DFT-LDA predicts that CaZn2S3 (space group C2/m) (remark: doubtful) has an effective mass of electrons of 0.40 mₑ. TASK gives triclinic C6H8O4 (space group P1) (at 1 GPa) (remark: doubtful) an effective mass of electrons of 2.79 mₑ. HSE gives monoclinic CdPb2Se4Zn (space group Pm) an effective mass of electrons of 0.50 mₑ. DFT-LDA predicts that hexagonal CdTe ([11-20], [1-100] shear strain component = +2.4%) has an effective mass of electrons of 0.06 mₑ. Measurements on unstrained CdTe (F-43m) find an electron mass of 0.11 m_e (density-of-states). r²SCAN predicts that Cs2SrSnGeSe4 (space group Cm) has an effective mass of electrons of 0.43 mₑ. HSE gives rhombohedral BaI6SrTl2 (space group R3) an effective mass of electrons of 1.08 mₑ. r²SCAN predicts that LaTaN2O (space group Fmmm) (+1.5% biaxial strain in the (001) plane) has an effective mass of electrons of 0.38 mₑ. MS-PBEl gives orthorhombic Mg3O8P2 (space group Cmce) (lattice fixed to that of Mg3V2O8) an effective mass of electrons of 0.42 mₑ. mBEEF predicts that LuAgS2 (space group I41md) (at 3 GPa) has an effective mass of electrons of 0.30 mₑ. r²SCAN+rVV10 gives trigonal CdCuNaS2 (space group P3m1) (at 3 GPa) an effective mass of electrons of 0.19 mₑ. SCAN gives rhombohedral ordered Hg0.5Zn0.5O (space group R-3m) ((10-10) plane strained biaxially by -0.8%) (remark: doubtful: a label or description may not fit the structure that was computed) an effective mass of electrons of 0.37 mₑ. r²SCAN predicts that Ga2Te5 (space group I4/m) (+3.38% shear strain between [001] and [100]) (remark: doubtful) has an effective mass of electrons of 0.21 mₑ. GGA-PBEsol predicts that monoclinic ordered Cd0.25Zn0.75O (space group Cm) (remark: doubtful: the gap is so narrow that the bands may be inverted) has an effective mass of electrons of 0.07 mₑ. HSE06+D3 predicts that triclinic C6H2B2Cl2O4 (space group P-1) has an effective mass of electrons of 2.46 mₑ. GGA-PBEsol predicts that monoclinic C3H9Br2ITe (space group C2/c) (remark: doubtful) has an effective mass of electrons of 4.21 mₑ. GLLB-SC predicts that pyrochlore Ge2In2O7 ((111) plane strained biaxially by +1.5%) has an effective mass of electrons of 0.25 mₑ. r²SCAN+D3(BJ) gives ε-I4Te ((001) plane strained biaxially by +2.4%) an effective mass of electrons of 1.23 mₑ. AM05 predicts that orthorhombic ordered Cs0.75Na0.25Se (space group Immm) (lattice fixed to that of Cs3NaTe4) has an effective mass of electrons of 0.55 mₑ. GGA-PBEsol predicts that double perovskite AlNbO6Sr2 (+2.25% biaxial strain parallel to (111), zero out-of-plane strain) (remark: doubtful: the result may have an error that comes from the set-up or the analysis) has an effective mass of electrons of 0.91 mₑ. HSE06+D3(BJ) gives monoclinic C5H5BO4 (space group P21/c) (remark: doubtful) an effective mass of electrons of 6.27 mₑ. GGA-PBEsol gives monoclinic Al2GaIn3PSb5 (space group Cm) (remark: doubtful: the gap is so narrow that the bands may be inverted) an effective mass of electrons of 0.03 mₑ. AK13 gives BaBi (space group P-6m2) an effective mass of electrons of 0.14 mₑ. GGA-PBEsol predicts that trigonal HKNaP (space group P3m1) ([11-20] axis strained by +3%, remaining dimensions unchanged) has an effective mass of electrons of 0.26 mₑ. GGA-PBEsol gives triclinic O11Sb4Ta2 (space group P-1) ((001) plane strained biaxially by +3%) an effective mass of electrons of 0.95 mₑ. SCAN+rVV10 predicts that MgPb4S3Se2 (space group R3m) has an effective mass of electrons of 0.88 mₑ. r²SCAN+D3(BJ)-ATM gives C6H6N2O2 (space group Pna21) an effective mass of electrons of 2.89 mₑ. rev-vdW-DF2 gives monoclinic ordered SnSe0.5Te0.5 (space group Cm) (lattice fixed to that of Pb2SeTe) an effective mass of electrons of 0.22 mₑ. r²SCAN+rVV10 predicts that tetragonal BiGaNb2Rh2 (space group I-42d) (remark: doubtful) has an effective mass of electrons of 0.24 mₑ. r²SCAN predicts that trigonal CdSe4Te2Zn5 (space group P31m) has an effective mass of electrons of 0.12 mₑ. GGA-PBEsol predicts that ZnN6 (space group C2) (-3% biaxial strain in the (001) plane) (remark: doubtful) has an effective mass of electrons of 0.98 mₑ. r²SCAN predicts that orthorhombic ordered Cs0.5K1.5S (space group Ibam) has an effective mass of electrons of 0.38 mₑ. vdW-DF predicts that cubic CH4 (space group I-43m) (at 1.5 GPa) has an effective mass of electrons of 0.66 mₑ.